formula & space group & theory & density [g/cm³] & energy above competing phases [meV/atom] & cohesive energy [eV/atom] & measured \\
\hline
In2 Mg1 Se4 & Fd-3m & r2SCAN+rVV10 & 5.26 & 10 & 3.47 & - \\
Ba1 O3 Ti1 & R3m & r2SCAN & 2.88 & 701 & 5.76 & Ba1 O3 Ti1 (P4mm): density 6 g/cm³ (300 K) \\
orthorhombic CaHfO$_{3}$ & - & r2SCAN & 6.97 & -38 & 7.05 & - \\
As1 Na3 Se4 & I-43m & r2SCAN+rVV10 & 3.92 & -12 & 3.00 & - \\